Computed values

Calculations on the (0001) D019 MoIr3 surface (8.7 Å film) with optB86b-vdW yield an E_vac − EF of 5.53 eV.
Calculations on Ba3Hf2MnO9 (P-3m1) with r2SCAN meta-GGA yield a largest local spin magnetic moment μ_spin of 2.795 Bohr magnetons.